Calculated properties

wurtzite Al0.75Sc0.25N with Zr on 6.25% of the cation sites and compensating vacancies on 2.08% of the cation sites, (0001) film at +2% biaxial strain, one quasi-random Al32Sc12Zr3N48 cell, lowest unconstrained path found for polarization reversal in 48 formula units; HSE06 on r2SCAN+rVV10 geometries (remark: not checked against measurements); ferroelectric switching barrier 37.6 meV per formula unit
theta-alumina, (v_{O}–S_{O}) defect complex, lowest-energy state along the hop path; r²SCAN (remark: a rival form or path lies close; not checked against measurements); lowest principal value of the elastic dipole tensor for q = +2, EF = E_VBM (positive = expansive) 13.0 eV; elastic dipole P_mid (intermediate eigenvalue, positive for outward expansion of the crystal), charge +2, EF = VBM 20.3 eV; P_max(q = +2, EF = E_VBM), largest eigenvalue of the elastic dipole tensor (positive = expansion) 31.3 eV
β-Si3N4(0001) surface terminated with 6.0 NH2 and 6.0 NH per nm², band of the bend of NH bonded to two Si (the lower in wavenumber of 2 such; one mode per cell) at the reacting site before the step N-H* + N-Hf(NH2)3* → (N)2Hf(NH2)2* + NH3 (earlier: HfCl4 binds at N-H and loses Cl as HCl, then NH3 replaces the grafted group's Cl with NH2, releasing HCl (three times)), cell area 1.5 nm²; r2SCAN+rVV10 (remark: not checked against measurements); IR band intensity per simulation cell (electric field along the surface normal) 1.4 km/mol
Mo-on-Mo(111) thermal ALD with a Mo(EtPh)2 dose ahead of each NH3 dose, doses: 10 Pa for 2 s then 100 Pa for 10 s, with 5 s purges, PhEt: ethylbenzene; a mean-field microkinetic model on optB88-vdW//rev-vdW-DF2 (worse than guessing on published processes) (remark: this model missed its lab check; the precursor already loosens a ligand as it lands; the model has no sink for the precursor's carbon, so any that stays limits growth; saturation is unsure, as dense layers rebuild the surface; self-limited growth, with solid MoC favoured; not yet steady; growth that counts as self-limited may still rise with the dose); net Mo loading per cycle at T = 400 °C 6.0 atoms/nm²
aqueous [GeF2(H2O)], trigonal pyramidal, singlet; ωB97M-V/SMD//B3LYP-D4 with no outer waters; HOMO level -10.010 eV; lowest unoccupied MO energy (orbital may be spatially diffuse) 0.964 eV; solvation free energy (continuum model) -76.7 kJ/mol; net dipole moment 6.65 D
cubic gallium arsenide, Ti_{i}, N↑ − N↓ equivalent to 2 μB at q = +2 and 3 μB at q = +1; HISS (remark: from an extrapolated curve; such barriers missed their lab check, and real ones can be far lower); classical hole capture barrier at charge +1 from the configuration coordinate diagram 0.98 eV
AlIr (Pm-3m, #221), Ta_{Al}; optB86b-vdW on r2SCAN geometries (remark: not checked against measurements; may not be converged with the cell's size); dissolution energy of Ta with elemental bulk Ta and Al as reference states 1.85 eV
polar Pca2₁ phase of HfO2 with 3.12 cat.% Ca and 3.12 cat.% Mo, unstressed, disorder represented by a single Hf30CaMoO64 quasirandom cell; PBEsol; tr(ε^S)/3 (static, relative) 23.7; static dielectric tensor component ε11 at fixed strain, with 1 along the long axis a 21.2; clamped static relative permittivity along b 25.8; polar-axis (c) static dielectric constant, strain-clamped 24.0
ZB ZnO containing hafnium dopants on 4.17% of cation sites and compensating cation vacancies at a site fraction of 4.17%, unstressed, disorder represented by a single Zn44Hf2O48 quasirandom cell; r2SCAN+rVV10 (remark: not checked against measurements); energy referenced to the wurtzite polymorph 0.7 meV per formula unit
aqueous-phase oxidation of Si(OH)F2-CH3 at its Si-C bond by H2O2 with F⁻ anion (cluster model of a low-k organosilicate), 3 extra waters included explicitly, relative to the preassociated etchant at 1 M, multistep oxidation path; DLPNO-CCSD(T)/CBS//B3LYP-D4 plus ωB97M-V/SMD solvation (remark: this method missed its lab check; the change with temperature is unreliable); common logarithm of the transition-state theory (TST) rate per bond per second with 1 molar pre-associated etchant at 80 °C -6.5
diamond cubic silicon (Fd-3m, #227), (Cl_{i}–Ge_{Si}) defect complex, N↑ − N↓ equivalent to 0 μB at q = +1 and 1 μB at q = 0; HISS (remark: the pair isn't bound at some charges; this method missed its lab check); (0/+1) thermodynamic transition level above the valence band edge 1.37 eV; (0/+1) thermodynamic transition level below the conduction band edge 0.05 eV
F-43m phase of AlAs with Si-for-As substitution at 6.25% of the As positions (doping level 1.4×10²¹ cm⁻³), periodic dopants in the neutral charge state, lattice vectors of the r2SCAN-relaxed undoped host, spin-orbit effects omitted; HSE06 on r2SCAN geometries (remark: not checked against measurements); EV − EF (undoped host with the same number of holes in jellium) 0.241 eV
carbon (Fd-3m, #227), (N_{C}–Ge_{C}) defect complex, charge 0, spin 1/2, about Cs symmetry, nucleus: C with 4 C at 1.53 to 1.55 Å, 2.34 Å from the atom with the most spin, mean of 2 alike; r2SCAN on HSE06 geometries (remark: in a test radical the isotropic part was over 25% off the all-electron value); isotropic ¹³C hyperfine coupling constant 43.4 MHz; ¹³C anisotropic hyperfine parameter b (A∥ = a + 2b) 3.43 MHz
monoclinic hafnium oxide, (Zr_{Hf}–La_{Hf}) defect complex, charge +1, spin 1, about C1 symmetry, nucleus: O with 1 O at 2.10 Å and 4 Hf at 2.20 to 2.45 Å, 4.9 Å from the atom with the most spin; PBEsol on HSE06 geometries; ¹⁷O A_iso -26.3 MHz; anisotropic ¹⁷O hyperfine coupling constant b (A∥ = a + 2b) -29.9 MHz; e²qQ/h for ¹⁷O -5.52 MHz; Voronoi spin population of the atom 0.381 electrons
freestanding ZrO2 membrane with (210) faces and 8 cation layers, derived from the antipolar orthorhombic Pbca polymorph, indexed with a = 10.1 Å, b = 5.3 Å, c = 5.1 Å, coverage of 6 H2O per 74 Å² on each surface; PBEsol on r2SCAN+rVV10 geometries (remark: not checked against measurements); relative energy ΔE taking the bulk m-phase (P21/c) and isolated H2O at 0 K as zero -70.0 meV per cation; E_rel of the parent crystal (reference: bulk monoclinic P21/c) 41.0 meV per cation
Co substitution for Ni at the coincidence-lattice interface between NiAl(110) and O-terminated α-quartz SiO2(0001), solute on the most compressed Ni site, one per 1.74 nm², 15:8 cell match, 30° rotation, SiO2 strain 2.9% and 0.8%; r²SCAN (remark: not checked against measurements; an idealized interface, with no sites tried inside the SiO2; the partner has distorted); E_seg relative to a substitutional site in bulk NiAl (negative if bound) -0.11 eV
thermal ALD of Ru on Ru(0001) from Ru(tmm)(CO)3, then HCHO, doses: 10 Pa for 2 s then 100 Pa for 10 s, with 5 s purges, tmm: trimethylenemethane; a mean-field microkinetic model on rev-vdW-DF2 (worse than guessing on published processes) (remark: this model missed its lab check; the model has no sink for the precursor's carbon, so any that stays limits growth; no growth of Ru, with solid C favoured; that may be false, as this functional puts deposition too far uphill); net Ru loading per cycle at T = 100 °C 0.034 atoms/nm²
MoF5/SiH3N(CH3)2 thermal ALD of MoSi2 on Mo/Si-terminated tetragonal MoSi2(110), doses: 10 Pa for 2 s then 100 Pa for 10 s, with 5 s purges; a mean-field microkinetic model on optB88-vdW//rev-vdW-DF2 (worse than guessing on published processes) (remark: this model missed its lab check; growth from the precursor alone may be false; some by-products' volatility is assumed; saturation is unsure, as dense layers rebuild the surface; self-limited growth, with solid C favoured; the amount may depend on the film's assumed reach); net Mo loading per cycle at T = 300 °C 2.0 atoms/nm²; net Si loading per cycle at T = 300 °C 4.0 atoms/nm²
phosphosilicate glass (PSG) with P:Si = 1:8 (Si32P4O74 model), reaction P-O + H2S → P-SH + H-O of one molecule with one P-O bond, at a typical P–O–P linkage of 132°, breaking bond 1.58 Å, target P bonded to 4 O, leaving O to 2 P; r2SCAN+rVV10 (remark: this method missed its lab check on reaction energies; the glass is a bond-switching model); reaction free energy ΔG (T = 25 °C, p = 1 bar for each gas) 1.93 eV; reaction free energy ΔG (T = 400 °C, p = 1 bar for each gas) 2.59 eV; reaction free energy ΔG (T = 900 °C, p = 1 bar for each gas) 3.43 eV
SiH3N(CH3)2(ads) → SiH2N(CH3)2(ads) + H(ads) on C54 TiSi2(111) (Si termination, N(CH3)2 precoverage 3.7 nm⁻²), surface cell area 1.36 nm²; r2SCAN+rVV10//rev-vdW-DF2 (remark: the same calculation in rev-vdW-DF2 missed its lab check on clean surfaces' barriers; the layer rearranges into a higher form than its reference, and a lower one may exist; it binds differently on the clean surface); change in transition-state energy from the clean surface, with both energies relative to the gas 1.25 eV
zinc-blende CdTe (F-43m), Pb on Cd's site, net spin 0 μB at charge +2 and 1 μB at charge +1; HISS (remark: such values missed their lab check); spectral width of the emission at T = 0 K (e⁻ capture, initial q = +2) 0.17 eV
hexagonal gallium nitride, (H_{i}–Fe_{Ga}) defect complex, spin state with total moment 5 μB for defect charge +1 and 4 μB for defect charge 0, metastable form of the defect at charge +1; HSE06 (remark: one vibration describes it poorly; such values missed their lab check); Huang–Rhys factor in charge state +1, starting from the geometry of charge state 0 12; energy of the effective phonon mode at charge +1, 1D configuration coordinate for the +1/0 transition 52 meV; Huang–Rhys factor in charge state 0, starting from the geometry of charge state +1 22; energy of the effective phonon mode at charge 0, 1D configuration coordinate for the +1/0 transition 55 meV; emission linewidth at 0 K for hole capture by the 0 charge state 0.28 eV
gas-phase ion-pair formation e⁻ + MnCp(CO)2(NCMe) → Mn(CO)2(NCMe)⁺ (rearranged) + Cp⁻ + e⁻, NCMe: acetonitrile; B2GP-PLYP-D3(BJ)//ωB97X-D3(BJ) (remark: not checked against measurements; spin-contaminated); 0 K thermochemical threshold energy 8.82 eV
single Rh atom adsorbed on a two-monolayer pseudomorphic Rh film on Cu(111); r2SCAN+rVV10 (remark: probably depends on the cell's size; the slab's magnetism may be an artefact; the added element's arrangement is assumed); d_min(adatom–Rh) at the saddle point of the lowest-energy hopping path 2.46 Å; height above the topmost atom of the clean surface at the saddle point of the lowest-barrier hop 1.44 Å; QTAIM (Bader) charge at the saddle point of the lowest-barrier hop -0.01 e; absolute Hirshfeld spin moment of the adatom at the saddle point of the easiest hop 0.46 μ_B
SiO2(101) (α-cristobalite, 4.9 single silanols/nm²), band of the Si-O stretch of OH bonded to Mg and Si (one mode per cell) at the reacting site after the step O-SiMe3* + MgCp2 → O-Mg(C5H5)* + Si(C5H5)Me3 (earlier: SiMe3(NMe2) binds at O-H and loses NMe2 as HNMe2), cell area 1.6 nm²; PBEsol (remark: such values missed their lab check in r2SCAN+rVV10; the product may have lower forms); harmonic vibrational frequency 835 cm^-1
Ba-doped antipolar orthorhombic Pbca Hf0.5Zr0.5O2 with 3.12% Ba on the cation sites and 1.56% charge-compensating O vacancies on the O sites, film constrained in plane to the (001) net of the polar phase, biaxially strained by -3%, own lowest-energy orientation, alloy modeled by one Zr16Hf15BaO63 SQS; PBEsol (remark: not checked against measurements); shortest lattice parameter of the pseudocubic cell 4.886 Å; intermediate edge length of the pseudocubic cell 5.104 Å; longest pseudocubic lattice constant 5.302 Å
wurtzite aluminum nitride (P63mc, #186), (Zn_{Al}–Si_{Al}) defect complex, charge +1, spin 1/2, about C1 symmetry, nucleus: Al with 4 N at 1.87 to 1.91 Å, 1.91 Å from the atom with the most spin; DD-PBE0 on HSE06 geometries (remark: the isotropic part lacks core polarization); a_iso(²⁷Al) -22.8 MHz; b(²⁷Al) = (A∥ − A_iso)/2 0.88 MHz
amorphous ternary oxide containing indium and zinc in a mole ratio of 5 to 1, O atom (bonded to 3 In and 1 Zn; to 4 In and 1 Zn without the defect; 3.41 Å from the defect) at interstitial H (charge -1; as a hydroxyl; nearest metals In at 2.6 Å, In at 2.7 Å, In at 2.7 Å, In at 3.0 Å and In at 3.1 Å); LAK on r2SCAN geometries (remark: such values missed their lab check; a learned potential made the glass; it may ionize in a larger cell; metals trap two of the electrons, and in HSE06 such forms are almost never as stable as charge +1; includes a lasting rearrangement of the glass); C_Q(¹⁷O) 3.10 MHz
reaction Rh(cod)(Cp)* → Rh(cyclo[CH2CH2CHCHCH2CHCHCH])(Cp)* + H* on Rh(211) precovered with 7.3 CO per nm², 1.78 nm² cell, cod: 1,5-cyclooctadiene; harmonic transition-state theory on r2SCAN+rVV10//rev-vdW-DF2 (remark: the same calculation in rev-vdW-DF2 missed its lab check on clean surfaces' barriers; the barrier may be far too high, as the path may not begin at the reactant's lowest pose; the slab's lower magnetic state isn't used; may be too fast, as any rise to the separated fragments isn't counted); log10(reaction probability per collision from the gas) at 300 °C, site blocking by the layer ignored 0.0
Ga2O3 in the amorphous state, O atom (neighbours Ga at 1.85 Å (which has 4 O), Ga at 1.91 Å (3 O), Ga at 1.92 Å (4 O); 2.61 Å from the defect) at interstitial H (charge -1; as H on metal; nearest metals Ga at 1.5 Å, Ga at 2.2 Å, Ga at 2.7 Å, Ga at 2.8 Å and Ga at 2.9 Å); HSE06 on r2SCAN geometries (remark: such values missed their lab check; a learned potential made the glass; usually not the lowest form at this charge); C_Q(¹⁷O) 6.00 MHz; asymmetry ηQ of the quadrupole coupling tensor 0.66
Mg3CdTe4 (P-43m), interstitial Ru, an ordered alloy; DD-RSH-CAM; nearest-neighbor Ru-Te distance (charge state +3) 2.70 Å; nearest-neighbor Ru-Te distance (charge state +2) 2.92 Å; nearest-neighbor Ru-Te distance (charge state +1) 2.83 Å; nearest-neighbor Ru-Mg distance (charge state 0) 2.75 Å; nearest-neighbor Ru-Te distance (charge state -1) 2.69 Å
P on Ru's site in amorphous Ru50Zr50, mean over sites; PBEsol on r2SCAN geometries (remark: the same calculation in r2SCAN missed its lab check; a learned potential made the glass; sites were chosen for an easy hop of the host's atom); vacancy-mechanism activation energy referenced to Ru self-diffusion, ΔEm − Eb with Eb positive for attraction -0.36 eV